DFT results

DFT (r2SCAN) predicts that SrNb2O6 in C2/m, #12 has a hole eff. mass (4° from ab-plane normal) of 1.5 m_0, a mh* (4° from a) of 2.0 m_0 and a b-axis hole effective mass of 11 m_0.
r2SCAN+rVV10 predicts that W3MoTe8 in P-6m2 has a hole eff. mass (ab plane) of 0.64 m_0 and a mh* (∥ c) of 4.6 m_0.
DFT (r2SCAN) predicts that AuInGeS3 in Cmcm, #63 has a b-axis hole effective mass of 0.27 m_0, an effective hole mass parallel to a of 0.87 m_0 and a mh* (∥ c) of 1.1 m_0.
DFT (r2SCAN) gives SrTh(BO3)2 in R-3, #148 a hole eff. mass (ab plane) of 3.8 m_0 and a mh* (∥ c) of 3.5 m_0.
r2SCAN+rVV10 gives C10H12N4O3 in P21, #4 a b-axis hole effective mass of 11 m_0, a hole mass 22° off [10−1] of 18 m_0 and a hole mass 6° off [101] of 22 m_0.
r2SCAN+rVV10 gives Cs2PdTeS in Imm2, #44 an effective hole mass parallel to a of 0.94 m_0, a mh* (∥ c) of 0.99 m_0 and a b-axis hole effective mass of 3.5 m_0.
DFT (r2SCAN) predicts that CsNa3TiO4 in P-1, #2 has a hole mass 15° off [101] of 8.6 m_0, a hole mass 17° off [11−1] of 12 m_0 and a hole mass 19° off [1−10] of 40 m_0.
r2SCAN+rVV10 predicts that C7H10NO5P in P-1 has a mh* (5° from a) of 1.2 m_0 and a hole effective mass mh* at 6° from [010] of 11 m_0.
r2SCAN+rVV10 gives MgGaAlTe4 in I-4, #82 a hole eff. mass (ab plane) of 0.96 m_0 and a mh* (∥ c) of 0.84 m_0.
r2SCAN+rVV10 predicts that SnI2O6F2 in P21 has a hole mass 2° off [10−1] of 3.0 m_0, a b-axis hole effective mass of 12 m_0 and a hole mass 10° off [101] of 36 m_0.
DFT (r2SCAN) gives KVO3 in P21/m, #11 a b-axis hole effective mass of 1.2 m_0 and a mh* (3° from a) of 12 m_0.
DFT (r2SCAN) gives KBe2(BO3)F2 in R32 a hole eff. mass (ab plane) of 2.4 m_0.
r2SCAN+U predicts that CrV6Sb3O24 in R3, #146 has a hole eff. mass (ab plane) of 42 m_0 and a mh* (∥ c) of 15 m_0.
r2SCAN+U gives AgBiCoF6 in P-31c a hole eff. mass (ab plane) of 8.1 m_0 and a mh* (∥ c) of 8.6 m_0.
DFT (r2SCAN) predicts that Tb2CrN4 in P21/m, #11 has a b-axis hole effective mass of 0.72 m_0, a mh* (2° from a) of 3.2 m_0 and a hole eff. mass (2° from ab-plane normal) of 4.6 m_0.
DFT (r2SCAN) predicts that ZnSn2O5 in Cmcm has a mh* (∥ c) of 0.48 m_0, a b-axis hole effective mass of 6.4 m_0 and an effective hole mass parallel to a of 36 m_0.
r2SCAN+U+rVV10 gives CdI2-type CoBr2 a hole eff. mass (ab plane) of 1.7 m_0.
r2SCAN+rVV10 gives Cs4CuAuAs2 in C2/m, #12 a b-axis hole effective mass of 0.88 m_0, a mh at 4° to [001] of 1.4 m_0 and a valence-band hole effective mass at an angle of 4° to the reciprocal axis a* of 4.1 m_0.
r2SCAN+U predicts that NaCrSnF6 in P-31c, #163 has a hole eff. mass (ab plane) of 2.1 m_0 and a mh* (∥ c) of 1.3 m_0.
r2SCAN+U+rVV10 gives NaMoCl6 in P42/m, #84 a hole eff. mass (ab plane) of 15 m_0 and a mh* (∥ c) of 4.2 m_0.
r2SCAN+rVV10 predicts that Na3La2NdTe6 in C2/m, #12 has an effective mass of holes along c* of 0.55 m_0, a b-axis hole effective mass of 1.5 m_0 and an effective hole mass parallel to a of 1.5 m_0.
r2SCAN+rVV10 gives C5H4O3 in P212121, #19 an effective hole mass parallel to a of 4.0 m_0, a mh* (∥ c) of 6.8 m_0 and a b-axis hole effective mass of 7.7 m_0.
DFT (r2SCAN) predicts that CuAl2AsSe2 in I-4m2, #119 has a hole eff. mass (ab plane) of 0.76 m_0 and a mh* (∥ c) of 1.3 m_0.
r2SCAN+rVV10 gives AgInGeSe4 in I-4, #82 a hole eff. mass (ab plane) of 1.0 m_0 and a mh* (∥ c) of 0.92 m_0.